First-principles data

Within LDA on r2SCAN+rVV10 geometries, a free-standing (10-10) film of 6 cation layers cut from wurtzite (P63mc) ZnO (2×1 cell, bare, doped with 1 Ga for Zn and 1 N for O per 34 Å² cell, dopants in the outermost cation layer) (remark: not checked against measurements) is found to have a solution energy (taking up β-Ga2O3 and NH3 and giving off wurtzite ZnO and H2O) of 0.697 eV per Ga and a change on doping in the vacuum-level step (face near the dopants minus far face) of -0.31 eV.
CF3C(O)2CC(CF3)O* → CF3C(O)CC(CF3)O* + O* on Ir(100) was studied in harmonic transition-state theory on RPBE//rev-vdW-DF2, where its log10 of the forward rate constant in s⁻¹ (200 °C) equals 11.5, its log10 of the forward rate constant in s⁻¹ (300 °C) equals 11.9, its log10 of the forward rate constant in s⁻¹ (400 °C) equals 12.2 and its log10 of the backward rate constant in s⁻¹ (300 °C, per site at unit coverages) equals 5.4.
Within DFT (r2SCAN), the S-vacancy pair (SN–VGa) in hexagonal GaN (charge -1, C1 but nearly Cs symmetry, local vibrational mode: the highest of 4, in a phonon gap) (remark: its lab check passed, but had no case like this) is found to have a harmonic wavenumber of 403 cm-1 and a harmonic wavenumber (³⁴S in place of ³²S at the defect's S) of 399 cm-1.
Within DFT (PBEsol), the band of the Si-O stretch of OH bonded to Si (mixed with the Si-O stretch of O bonded to Hf and Si; the higher in wavenumber of 2 such; one mode per cell) at the reacting site after the step O-H* + O-HfBr3* → (O)2HfBr2* + HBr (earlier: HfBr4 binds at O-H and loses Br as HBr) on amorphous SiO2 surface model (OH coverage = 4.1 nm⁻²) (cell covering 1.5 square nanometres) (remark: such values missed their lab check in r2SCAN+rVV10; one small patch, and a learned potential made the glass; the product may have lower forms) is found to have a harmonic wavenumber of 1013 cm-1.
SiMe3(NMe2) adsorbed on hydroxylated tetragonal SrTiO3(001), SrO-ended, with 3.3 OH that bridge two Sr and 3.3 lattice OH per nm² (undissociated, 0.83 molecules/nm²) was studied in RPBE-D3//r2SCAN+rVV10 (remark: not checked against measurements; the real surface's reconstruction is left out; the surface is metastable, as it has a lower form; a bond of the surface opens), where its adsorption energy (negative if bound) equals -0.92 eV.
Within DFT (r2SCAN), an O atom (bonded to 3 In; 3.04 Å from the defect) at an O vacancy holding one H (charge -1; as H on metal; the missing O was bonded to 3 In and 1 Zn; nearest metals In at 1.8 Å, In at 2.3 Å, Zn at 2.7 Å, In at 3.7 Å and In at 3.8 Å) in amorphous In-Zn-O with In:Zn = 2:1 (remark: such values missed their lab check; a learned potential made the glass; it may ionize in a larger cell; metals trap two of the electrons, and in HSE06 such forms are almost never as stable as charge +1) is found to have a quadrupole coupling C_Q of ¹⁷O of 4.38 MHz and a field-gradient asymmetry η of 0.47.
Atomic site-swapping disorder in AlSc2 (P63/mmc, no. 194) (degree of long-range order η = 0.01, 1 for perfect order, 0 for a random alloy) was studied in LDA on PBEsol geometries (remark: the lattice partly rebuilt itself on relaxing; a cell changed shape, which a film might not allow), where its density of states at the Fermi level equals 1.2 states/(eV atom) and its energy above the perfect crystal equals 0.160 eV/atom.
Within DFT (r2SCAN), an extra K atom in amorphous TaB2 (relaxed from the largest voids, mean over sites) (remark: a learned potential made the glass) is found to have a Bader charge of K (at rest) of 0.51 e, a Bader volume of K (at rest) of 12.2 Å³, a magnetic moment of K (at rest) of 0 μB and a distance from K to its nearest atom (at rest) of 2.44 Å.